ωB97M-V//ωB97X-D3(BJ) predicts that the gas-phase dissociation ZnCl(NH2)⁻ → ZnCl⁻ + NH2 (remark: not checked against measurements) has a reaction energy for dissociation at 0 K of 1.76 eV.
ωB97M-V//ωB97X-D3(BJ) gives bond cleavage in gaseous MoF$_2$Cl$_3$⁻ yielding MoF$_2$Cl$_2$⁻ and a neutral Cl atom (remark: not checked against measurements) a reaction energy for dissociation at 0 K of 3.60 eV.
ωB97M-V//ωB97X-D3(BJ) gives the dissociation of gaseous CHFClI⁺ into CHFCl and I⁺ (remark: not checked against measurements) a reaction energy for dissociation at 0 K of 2.49 eV.
ωB97M-V//ωB97X-D3(BJ) gives the gas-phase dissociation HfCpCl3⁻ → HfCl3 + Cp⁻ (remark: not checked against measurements) a reaction energy for dissociation at 0 K of 3.48 eV.
ωB97M-V//ωB97X-D3(BJ) gives the reaction AlFI$_2$⁺(g) → AlI$_2$⁺(g) + F(g) (remark: not checked against measurements) a reaction energy for dissociation at 0 K of 3.85 eV.
ωB97M-V//ωB97X-D3(BJ) gives the dissociation of rearranged SiHClI$_2$⁺ into SiHClI and I⁺ in the gas phase (remark: not checked against measurements) a reaction energy for dissociation at 0 K of 3.97 eV.
ωB97M-V//ωB97X-D3(BJ) predicts that the gas-phase dissociation MoF5(SMe)⁻ → MoF5 + SMe⁻ (remark: not checked against measurements; far from the other functionals) has a reaction energy for dissociation at 0 K of 3.37 eV.
ωB97M-V//ωB97X-D3(BJ) predicts that the gas-phase dissociation AsOF3⁻ → AsF3 + O⁻ (remark: not checked against measurements; unsure, as CCSD(T) disagrees) has a reaction energy for dissociation at 0 K of 3.30 eV.
ωB97M-V//ωB97X-D3(BJ) predicts that the gas-phase dissociation NS⁺ → N⁺ + S (remark: not checked against measurements) has a reaction energy for dissociation at 0 K of 10.53 eV.
ωB97M-V//ωB97X-D3(BJ) predicts that the dissociation of gaseous VOCl$_2$⁺ into VOCl and Cl⁺ (remark: not checked against measurements; unsure, as CCSD(T) disagrees) has a reaction energy for dissociation at 0 K of 6.77 eV.
ωB97M-V//ωB97X-D3(BJ) gives the gas-phase dissociation GeH3(iBu)⁺ → GeH2(iBu)⁺ + H (remark: not checked against measurements) a reaction energy for dissociation at 0 K of 1.16 eV.
ωB97M-V//ωB97X-D3(BJ) predicts that the gas-phase dissociation GaMe(NMe2)⁺ → GaMe + NMe2⁺ (remark: not checked against measurements; a ground state's spin is unsure; the ion is taken intact, though it has a lower isomer) has a reaction energy for dissociation at 0 K of 4.21 eV.
ωB97M-V//ωB97X-D3(BJ) gives the gas-phase dissociation InMe2(OCH2CF3)⁺ → InMe(OCH2CF3) + CH3⁺ (remark: not checked against measurements) a reaction energy for dissociation at 0 K of 3.80 eV.
ωB97M-V//ωB97X-D3(BJ) predicts that the reaction BHCl$_2$⁺(g) → BHCl⁺(g) + Cl(g) (remark: not checked against measurements) has a reaction energy for dissociation at 0 K of 1.42 eV.
ωB97M-V//ωB97X-D3(BJ) predicts that the gas-phase dissociation Ni(OMe)⁺ → Ni⁺ + OCH3 (remark: not checked against measurements; the double hybrid and the other functionals disagree) has a reaction energy for dissociation at 0 K of 2.42 eV.
ωB97M-V//ωB97X-D3(BJ) gives the gas-phase dissociation AlCl(OEt)⁻ → AlCl + OEt⁻ (remark: not checked against measurements) a reaction energy for dissociation at 0 K of 3.09 eV.
ωB97M-V//ωB97X-D3(BJ) gives the fragmentation of gas-phase HfCl(OH)$_2$⁺ to OH⁺ and neutral HfCl(OH) (remark: not checked against measurements; the spin-orbit correction may lower a closed shell slightly too much) a reaction energy for dissociation at 0 K of 11.56 eV.
ωB97M-V//ωB97X-D3(BJ) predicts that the gas-phase dissociation InH3(SMe2)⁺ (in loosely held pieces) → InH2(SMe2) + H⁺ (remark: not checked against measurements; DFT may falsely share the charge between the ion's pieces) has a reaction energy for dissociation at 0 K of 8.34 eV.
ωB97M-V//ωB97X-D3(BJ) gives the removal of one neutral oxygen atom from a free, rearranged NiOI⁺ ion to leave NiI⁺ (remark: not checked against measurements; unsure, as CCSD(T) disagrees; spin-contaminated; lacks the spin-orbit correction; a ground state's spin is unsure) a reaction energy for dissociation at 0 K of 2.42 eV.
ωB97M-V//ωB97X-D3(BJ) predicts that the gas-phase unimolecular decomposition of the W(C$_6$H$_6$)(CO)$_3$ cation to the W(C$_6$H$_6$)(CO)$_2$ cation and neutral CO (remark: not checked against measurements; far from the other functionals) has a reaction energy for dissociation at 0 K of 2.05 eV.
ωB97M-V//ωB97X-D3(BJ) predicts that the gas-phase dissociation AlMe2(vinyl)⁻ → AlMe(vinyl) + CH3⁻ (remark: not checked against measurements; the ion is at best metastable) has a reaction energy for dissociation at 0 K of 3.52 eV.
ωB97M-V//ωB97X-D3(BJ) predicts that the gas-phase dissociation TiCl3(NHMe)⁻ → TiCl3⁻ + NHMe (remark: not checked against measurements; unsure, as CCSD(T) disagrees) has a reaction energy for dissociation at 0 K of 3.23 eV.
ωB97M-V//ωB97X-D3(BJ) gives the reaction MoBr$_3$⁺(g) → MoBr$_2$⁺(g) + Br(g) (remark: not checked against measurements) a reaction energy for dissociation at 0 K of 2.89 eV.
ωB97M-V//ωB97X-D3(BJ) gives the gas-phase dissociation InCl2(dmae)⁺ (rearranged) → InCl(dmae) + Cl⁺ (dmae: 2-dimethylaminoethoxo) (remark: not checked against measurements) a reaction energy for dissociation at 0 K of 8.46 eV.